Computed values

ordered BiSbSe$_{0.5}$S$_{1.5}$Te (Pm) by PBE+D3(BJ) => Se–neighbour distance averaged over the 3 closest atoms 2.831 Å, S–neighbour distance averaged over the 3 closest atoms 2.725 Å
HfTa$_2$C$_3$, thin (001)-oriented layer, ~10 Å slab cut parallel to {110} of the cubic parent structure, with W occupying the outermost Ta sites by DFT-r2SCAN => work function Φ 4.71 eV
W2S3Se (Pm), sheet, 2 layers by PBE+D3(BJ) => ⟨d$_{NN}$⟩ 2.428 Å, height difference Δz between the highest and lowest atoms 9.751 Å, average layer spacing d$_{avg}$ 6.212 Å
Ga$_3$PAsSb (Imm2), (100) face, 8.1 Å thick by DFT (LDA) => IP 4.81 eV
TiS$_2$ (P-3m1), freestanding sheet, layer count 1 by PET-MAD-S 1.6 (machine-learned potential) (remark: doubtful: it includes the strain energy of another functional's geometry) => ΔE$_f$ -1.51 eV atom⁻¹
GaSe (P63/mmc), (10-10) surface, 16.3 Å film by revPBE+D3(BJ) (remark: doubtful: it includes the strain energy of another functional's geometry) => γ$_{surf}$ 0.71 J/m^2
K$_2$Pb$_3$P (R-3m) by DFT-PBE => mean atomic volume 32.4 A^3/atom
L12 Pd3Fe (Pm-3m), (111) surface, 6.6 Å film by DFT-PBE => work function Φ 4.90 eV